Q: What does DFT-PBEsol give for Ge3S2Se (space group C2/c)?
A: The E_form is -0.26 eV/atom.

Q: What does r2SCAN+rVV10 give for monoclinic TlMoOCl4 (space group C2, #5) ((100)-plane biaxial strain: +1.5%)?
A: The magnetic moment per atom is 0.14 Bohr magnetons per atom.

Q: What does LAK give for orthorhombic AuPtIrTi (space group Pmmm, #47) (lattice parameters set to TiIrPtNi values)?
A: The theoretical band gap is 0.00 eV.

Q: What does r2SCAN+D3(BJ) give for BaMgZnGa2 (space group I-4m2) (-1% uniaxial strain along [110])?
A: The V/N is 23.1 Å³ per atom.

Q: What does DFT (r2SCAN) give for tetragonal OsKCsO4 (space group I-4, #82)?
A: The static dielectric constant ε0 is 4.7.

Task: estimate the DFT-PBEsol result for hexagonal AlNiAgHf (space group P63mc, #186) (lattice parameters set to HfPdNiAl values).
Answer: ab-plane electron-phonon resistivity at 300 K 26.60 μΩ cm, phonon-limited resistivity along the c axis at 300 K 63.79 μΩ cm, λ 0.338 and average distance an electron travels between collisions at 300 K 5.141 nm

Task: estimate the DFT (r2SCAN) result for orthorhombic Al2STe2 (space group Imm2, #44).
Answer: crystallographic density Dx 3.822 g/cm3 and mean nearest-neighbour distance of Al 2.199 Å

Q: What does MACE-MPA-0 (machine-learned potential) give for InBY4Sb6 (space group Cm)?
A: The Voigt–Reuss–Hill shear modulus is 8.09 GPa, the Hill-averaged Young's modulus is 22.78 GPa, the ν_VRH is 0.409, the longitudinal sound velocity vl (polycrystalline) is 3.213 km s⁻¹, the transverse sound velocity vt of the polycrystalline aggregate is 1.263 km s⁻¹ and the Debye temperature (elastic) is 132.8 K.

Q: What does MACE-MPA-0+D3(BJ) (machine-learned potential) give for rhombohedral AlCdSbSe (space group R3m, #160) ((0001)-plane biaxial strain: -3%)?
A: The V/N is 27.4 Å³ per atom.

Task: estimate the SCAN0 result for PbClI (space group Pnma).
Answer: theoretical min. direct gap 4.529 eV

Task: estimate the DFT-PBEsol result for VRhSb (space group F-43m) (remark: without LO-TO splitting).
Answer: ω_max(Γ) 226 cm^-1

Q: What does MS1 give for orthorhombic InY2Si (space group Amm2, #38)?
A: The E_form is -0.66 eV/atom.